First-principles data

formula  space group  case  functional  remark  result
titanium disilicide  Fddd  V_Ti-V_Si divacancy, with a the shortest axis and c the longest  r²SCAN  this method missed its lab check on diffusion in compounds  effective formation energy (stoichiometric crystal at 300 °C) 4.53 eV
Zr adatom on the Si/Zr-terminated C49-ZrSi$_2$(001) surface  -  ideal cut  GGA-PBEsol  not checked against measurements; its lowest form is Zr on Si's site plus Si adatom; uses lower magnetic states in which it wasn't relaxed; this ideal face wouldn't be stable in equilibrium  effective formation energy (against the bulk, stoichiometric crystal at 300 °C) 2.06 eV
single Si vacancy at the Si-terminated TiSi(100) surface (FeB type)  -  ideal cut, lowest-energy termination  RPBE  not checked against measurements; its lowest form is 2 × Si vacancy plus Si adatom; uses lower magnetic states in which it wasn't relaxed; this ideal face wouldn't be stable in equilibrium  effective formation energy (against the bulk, stoichiometric crystal at 300 °C) -0.06 eV
OsAl  Pm-3m  Os-Al divacancy  r²SCAN  this method missed its lab check on diffusion in compounds; its lowest form is 2 × Os vacancy plus Os on Al's site; uses lower magnetic states in which it wasn't relaxed  effective formation energy (stoichiometric crystal at 300 °C) 3.21 eV
Hf-site vacancy at the Hf/Si-terminated surface of the CuAl$_2$-type Hf$_2$Si(101) slab  -  ideal cut, lowest-energy termination  GGA-PBEsol  not checked against measurements; this ideal face wouldn't be stable in equilibrium  effective formation energy (against the bulk, stoichiometric crystal at 300 °C) 0.70 eV
the Si vacancy on Si-terminated fluorite NiSi2(111)  -  ideal cut, lowest-energy termination  GGA-PBEsol  not checked against measurements; which defect holds an off-stoichiometry is unsure; this ideal face wouldn't be stable in equilibrium  effective formation energy (against the bulk, stoichiometric crystal at 300 °C) 0.77 eV
rhodium aluminide  Pm$\bar{3}$m  Al interstitial (Al$_{i}$)  RPBE  not checked against measurements  effective formation energy (stoichiometric crystal at 300 °C) 7.09 eV
single Sc adatom on the Sc-terminated (100) surface of C15-Al$_2$Sc  -  ideal cut, lowest-energy termination  GGA-PBEsol  not checked against measurements; its lowest form is Sc on Al's site plus Al adatom; this ideal face wouldn't be stable in equilibrium  effective formation energy (against the bulk, stoichiometric crystal at 300 °C) 0.55 eV